Computed values

wurtzite GaN (P63mc), Re on Ga's site, net spin 0 μB at charge +4 and 1 μB at charge +3 by DFT-HSE06 (remark: an unsure charge correction; such values missed their lab check) → spectral width of the emission at T = 0 K (e⁻ capture, initial q = +4) 0.44 eV